Calculated properties

crystal, symmetry, system, theory, remark, result, experiment
zinc-blende BeSe, F-43m, "neutral Se interstitial, 32-atom cell", DFT (PBEsol), -, calculated maximum gap around the Fermi energy 1.572 eV; calculated energy of the lowest unoccupied state relative to the highest occupied state 1.572 eV, undoped BeSe (F-43m): band gap 4.2 eV
Hf₆Al₂CN, C2/m, "neutral aluminum vacancy defect, 30-atom supercell, referenced to the pure elements", DFT (r2SCAN), -, formation energy 3.05 eV, -
copper(I) sulfide (Cu₂S), I4₁/amd, "chlorine incorporated on the sulfur sublattice, site fraction 1/8", DFT (PBEsol), -, density of states within about 0.4 eV of the Fermi energy 0.136 states/eV per atom, -
TiRuO₄ (010), Cmmm, 6.7 Å thick film, revPBE, -, WF 5.65 eV, -
Na4AuCuP2, C2/m, "neutral P vacancy, 32-atom cell", DFT (PBE), doubtful, net spin magnetic moment per cell 0.486 μ_B; maximum site-projected spin moment 0.011 μ_B, -
GaAl2P3, P3m1, "Zn substituting for Ga, 1 in 4", DFT (r2SCAN), -, substitutional energy 1.20 eV, -
InAlO₃ (001), C2/m, 17.6 Å thick film, DFT (PBE), -, CBM depth below vacuum 5.32 eV, -
Sn₂SeTe, C2/m, "sheet, 2 layers thick", DFT-LDA, -, CBM depth below vacuum 3.90 eV, -